DFT results

YScGe2 in Pmc21, neutral Sc-on-Y antisite, 32-atom cell, from the pure elements | LDA (remark: doubtful: it includes the strain energy of another functional's geometry) | ΔEf 0.3 eV
FeCo₅ intermetallic, (010) film, ~10 Å thick, outermost Co replaced by Ni | PBEsol | vacuum work function 4.8 eV
LaNiCuGa in R3m, Pt substituting for Ni, 1 in 8 | HSE06 | ΔE_sub -1.3 eV
In6P2AsSb3 in Pmm2, neutral In vacancy (site 1 of 6), 24-atom cell, from the pure elements | r2SCAN+SOC (remark: doubtful: it includes the strain energy of another functional's geometry) | ΔEf 4.3 eV
cadmium mercury zinc sulfide (Cd₃HgZn₂S₆) in P3m1, N atom occupying a S lattice site (NS) (site 5 of 6), 1/18 substitution | LDA (remark: doubtful: it includes the strain energy of another functional's geometry) | ΔE_sub 3.3 eV
YTaO₄ (yttrium tantalate) in Pmn2₁, (1 0 0) surface, 3.5-Å-thick slab | PBEsol | γ_surf 0.7 J/m^2
Y₄P₂TeSe in C2/m | r2SCAN | formation energy per atom -1.9 eV atom⁻¹
Y3Se2 in R-3c, (10-11) surface, 5.7 Å film | r2SCAN+D3(BJ)-ATM | calculated energy band gap 0.0 eV